Calculated properties

LaAlO3 (lanthanum aluminate) (P-1) | r²SCAN shifted to the HSE06 gap | refractive index at 589 nm (at 41° from a) 1.85 | refractive index at 589 nm (at 38° from b) 1.87 | refractive index at 589 nm (at 45° from c) 1.89
Cr1 Te6 Ti2 (P-3m1) | r²SCAN+rVV10 | states at the Fermi level 0.41 per eV per atom
Cr1 Si4 V1 (C2/m) | r2SCAN meta-GGA | volume 12.1 Å³/atom
Fe1 O1 Te1 (Pmma) | r²SCAN+rVV10 | elastic constant (C11) 188 GPa | elastic constant (C12) 18.8 GPa | elastic constant (C13) 177 GPa | elastic constant (C22) 127 GPa | elastic constant (C23) 30.2 GPa | elastic constant (C33) 281 GPa
Br1 Dy1 O4 W1 (P-1) | r2SCAN meta-GGA | shear modulus 25.0 GPa | Young's modulus 65.1 GPa | Poisson ratio 0.30 | density 6.52 g/cm³ | hydrostatic bulk modulus 52.8 GPa | universal anisotropy index 1.8
B2 Mo1 Nb2 (P4/mbm) | r2SCAN meta-GGA | absorption of a small sphere in water (400 to 700 nm) 9.7 μm²/μm³ | absorption of a small sphere in water (700 to 1350 nm) 3.9 μm²/μm³
Ge1 O1 Rb1 S2 Tl1 (C2/m) | r²SCAN+rVV10 | electron mass (at 9° from a) 0.56 m_e | electron mass (at 9° from the normal to the ab plane) 1.4 m_e | electron mass (along b) 2.1 m_e
La4CNCl2 (P2/m) | r2SCAN meta-GGA | interband ε2 (0.5 eV) 25 | interband ε2 (0.75 eV) 24 | interband ε2 (1 eV) 14 | interband ε2 (1.25 eV) 11 | interband ε2 (1.5 eV) 11 | interband ε2 (2 eV) 4.2